| crystal | symmetry | theory | result |
|---|---|---|---|
| Ni3TeO8 | P2, #3 | r²SCAN+U | elastic stiffness C11 236 GPa; elastic stiffness C12 131 GPa; elastic stiffness C13 115 GPa; elastic stiffness C22 292 GPa; elastic stiffness C23 126 GPa; elastic stiffness C33 324 GPa |
| Au2PtPd3 | P4/mmm, #123 | r²SCAN | elastic stiffness C11 263 GPa; elastic stiffness C12 130 GPa; elastic stiffness C13 167 GPa; elastic stiffness C33 218 GPa; elastic stiffness C44 69.3 GPa; elastic stiffness C66 35.4 GPa |
| Ca10P6O24S | P-3, #147 | r²SCAN | elastic stiffness C11 139 GPa; elastic stiffness C12 47.8 GPa; elastic stiffness C13 67.3 GPa; elastic stiffness C33 176 GPa; elastic stiffness C44 48.8 GPa; elastic stiffness C14 -1.1 GPa |
| PdIrLa2P2 | P-6m2, #187 | r²SCAN | elastic stiffness C11 205 GPa; elastic stiffness C12 127 GPa; elastic stiffness C13 69.8 GPa; elastic stiffness C33 164 GPa; elastic stiffness C44 40.8 GPa |
| BiZn2IrO8 | Cmmm | r²SCAN | elastic stiffness C11 276 GPa; elastic stiffness C12 68.7 GPa; elastic stiffness C13 74.9 GPa; elastic stiffness C22 217 GPa; elastic stiffness C23 144 GPa; elastic stiffness C33 332 GPa |
| PtCuGa | P3m1 | r²SCAN | elastic stiffness C11 251 GPa; elastic stiffness C12 122 GPa; elastic stiffness C13 61.3 GPa; elastic stiffness C33 250 GPa; elastic stiffness C44 33.2 GPa; elastic stiffness C14 -37.3 GPa |
| C8H12CaN2O8 | P21/c, #14 | r²SCAN+rVV10 | elastic stiffness C44 19.6 GPa; elastic stiffness C55 16.3 GPa; elastic stiffness C66 20.9 GPa; elastic stiffness C15 0.3 GPa; elastic stiffness C25 2.6 GPa; elastic stiffness C35 6.6 GPa |
| MnV12Si3 | Pmmm, #47 | r²SCAN | elastic stiffness C44 92.6 GPa; elastic stiffness C55 98.5 GPa; elastic stiffness C66 93.9 GPa |
| Ni2La | P6/mmm, #191 | r²SCAN | elastic stiffness C11 145 GPa; elastic stiffness C12 89.6 GPa; elastic stiffness C13 63.6 GPa; elastic stiffness C33 117 GPa; elastic stiffness C44 23.7 GPa |
| Pt7Sb | Fm-3m, #225 | r²SCAN | elastic stiffness C11 273 GPa; elastic stiffness C12 222 GPa; elastic stiffness C44 39.7 GPa |
| ZnDy2S4 | Pnma, #62 | r²SCAN | elastic stiffness C11 101 GPa; elastic stiffness C12 52.4 GPa; elastic stiffness C13 52.4 GPa; elastic stiffness C22 112 GPa; elastic stiffness C23 52.7 GPa; elastic stiffness C33 123 GPa |
| BiTi8Sb2 | C2/m, #12 | r²SCAN | elastic stiffness C11 140 GPa; elastic stiffness C12 92.7 GPa; elastic stiffness C13 60.4 GPa; elastic stiffness C22 133 GPa; elastic stiffness C23 82.5 GPa; elastic stiffness C33 171 GPa |
| YNi2As2 | P4/nmm | r²SCAN | elastic stiffness C11 189 GPa; elastic stiffness C12 97.4 GPa; elastic stiffness C13 108 GPa; elastic stiffness C33 204 GPa; elastic stiffness C44 58.9 GPa; elastic stiffness C66 40.6 GPa |
| ThCr2B6 | Immm | r²SCAN | elastic stiffness C11 493 GPa; elastic stiffness C12 126 GPa; elastic stiffness C13 99.8 GPa; elastic stiffness C22 486 GPa; elastic stiffness C23 148 GPa; elastic stiffness C33 568 GPa |
| AgZn3C4O12 | C2, #5 | r²SCAN | elastic stiffness C46 -14.4 GPa |
| SrNi4C2 | Cmmm | r²SCAN | elastic stiffness C11 258 GPa; elastic stiffness C12 87.6 GPa; elastic stiffness C13 4.9 GPa; elastic stiffness C22 193 GPa; elastic stiffness C23 91.3 GPa; elastic stiffness C33 233 GPa |
| Sc6Sb3As2Se | C2/m, #12 | r²SCAN | elastic stiffness C44 71.5 GPa; elastic stiffness C55 43.1 GPa; elastic stiffness C66 42.1 GPa; elastic stiffness C15 12.7 GPa; elastic stiffness C25 -9.0 GPa; elastic stiffness C35 -7.8 GPa |
| CoNiP4O12 | C2/c, #15 | r²SCAN+U | elastic stiffness C46 -6.8 GPa |
| Ba2Ca(BO3)2 | C2/m | r²SCAN | elastic stiffness C11 217 GPa; elastic stiffness C12 62.2 GPa; elastic stiffness C13 48.2 GPa; elastic stiffness C22 204 GPa; elastic stiffness C23 52.3 GPa; elastic stiffness C33 95.3 GPa |
| ordered Ba0.125Sr0.625Ca0.25 | Pbam, #55 | r²SCAN | elastic stiffness C11 22.8 GPa; elastic stiffness C12 3.0 GPa; elastic stiffness C13 11.2 GPa; elastic stiffness C22 22.1 GPa; elastic stiffness C23 10.4 GPa; elastic stiffness C33 14.7 GPa |
| RhNiW | Imm2, #44 | r²SCAN | elastic stiffness C44 175 GPa; elastic stiffness C55 73.9 GPa; elastic stiffness C66 171 GPa |
| edenharterite (PbTlAs3S6) | - | r²SCAN | elastic stiffness C11 35.6 GPa; elastic stiffness C12 17.9 GPa; elastic stiffness C13 9.2 GPa; elastic stiffness C22 27.8 GPa; elastic stiffness C23 8.6 GPa; elastic stiffness C33 32.2 GPa |
| PdRuO4 | P21/c | r²SCAN | elastic stiffness C11 303 GPa; elastic stiffness C12 192 GPa; elastic stiffness C13 153 GPa; elastic stiffness C22 299 GPa; elastic stiffness C23 186 GPa; elastic stiffness C33 409 GPa |
| RhLa4Te2Se | P2/m, #10 | r²SCAN+rVV10 | elastic stiffness C46 13.8 GPa |